crystal, system, method, remark, result
dissociation of adsorbed Si2H6 into adsorbed SiH3SiH2 and H on CH2CHCH2-precovered Ni/Si-terminated NiSi(111) (1.7 CH2CHCH2/nm²), in-plane cell area 1.16 nm², optB88-vdW//rev-vdW-DF2, not checked against measurements; an adsorbed state may be short-lived; it may split as it lands, "surface reaction energy ΔE, each adsorbate in its own cell -1.10 eV"
MgSiO3 with an amorphous structure, "reaction Mg-O + HCl → Mg-Cl + H-O of one molecule with one Mg-O bond, one site picked for a low TS, d(Mg–O) = 3.71 Å, CN(attacked Mg) = 5 O, CN(leaving O) = 2 Si + 1 Mg, angles to the bond at O = 66°, 116°, 143°", r²SCAN on r²SCAN+rVV10 geometries, the same calculation in r2SCAN+rVV10 missed its lab check on reaction energies; a learned potential made the glass; other bonds change too; the search is unsure in glasses with a metal; the molecule falls apart with no barrier; the attacked bond doesn't fully break; counted from a lower form of the glass, "energy change on reaction, starting from the free gas and the gas-free glass (negative when favoured) -0.52 eV"
reaction AlCpCl* → Al(Cp)* + Cl* on Al-terminated NiAl(100), -, RPBE//rev-vdW-DF2, "this method puts whole depositions too far uphill; an adsorbate's ring lies on the surface, and has nearly left its metal", "surface reaction energy ΔE, each adsorbate in its own cell -0.17 eV"
Al(CH3CH(CH2)CH3)F2_ads → AlF2_ads + CH3CH(CH2)CH3_ads on Al-terminated D023-ZrAl3(110), -, RPBE//rev-vdW-DF2, this method puts whole depositions too far uphill, "surface reaction energy ΔE, each adsorbate in its own cell 0.37 eV"
GeS2 with an amorphous structure, "reaction Ge-S + HBr → Ge-Br + H-S of one molecule with one Ge-S bond, one bond selected for low E_TS, r = 2.35 Å, CN(attacked Ge) = 2 S, CN(leaving S) = 2 Ge, θ(Ge–S–Ge) = 83°", r²SCAN+rVV10, this method missed its lab check on reaction energies; a learned potential made the glass, "energy change on reaction, starting from the free gas and the gas-free glass (negative when favoured) -0.89 eV"
reaction step from Al(CH3)3* and MoO2I2* to Al(CH3)3I* and MoO2I* on the Mo(111) facet, -, optB88-vdW//rev-vdW-DF2, this method puts whole depositions too far uphill; a bond is so stretched that an adsorbate may be little more than its pieces; a pose with a barely broken bond is lower, "surface reaction energy ΔE, each adsorbate in its own cell 1.80 eV"
"CH2CHCH2* → CH2CCH2* + H* step on Ni-terminated δ-Ni2Si(100), indexed with b < a < c, at an Cl precoverage of 1.9 nm⁻²", in-plane cell area 1.05 nm², optB88-vdW//rev-vdW-DF2, "not checked against measurements; the layer rearranges into a higher form than its reference, and a lower one may exist", "surface reaction energy ΔE, each adsorbate in its own cell 1.09 eV"
the reaction Zn(C2H5)* + PtF6* → Zn(C2H5)F* + PtF5* on Pt(111), -, RPBE//rev-vdW-DF2, this method puts whole depositions too far uphill, "surface reaction energy ΔE, each adsorbate in its own cell -0.16 eV"